DFT results

With transition-state theory on rev-vdW-DF2//r2SCAN+rVV10, we obtain for the reaction [C6H13S]* + Hf(NMe2)4 → NMe2* + [C6H13S]Hf(NMe2)3 (Hf(NMe2)4 = tetrakis(dimethylamido)hafnium) at a full inhibitor layer of hexanethiol (bound by HexSH → C6H13S* + ½ H2; 6.1 per nm²) on clean tungsten (110) surface (1.48 nm² cell, gas at 10 Pa) (remark: not checked against measurements; from a constrained structure, not a true saddle; with estimated vibrations) a log10 of the rate constant from the adsorbed state in s⁻¹ at 250 °C of -105.5. With optB88-vdW//rev-vdW-DF2, we obtain for cyclic surface species [C(C(C)(CH2))CCHC(CH3)(O)CHCH] on Ru(10-11) (remark: the same calculation in rev-vdW-DF2 missed its lab check) an energy of formation from CH4(g), H2O(g) and H2(g) of 8.41 eV.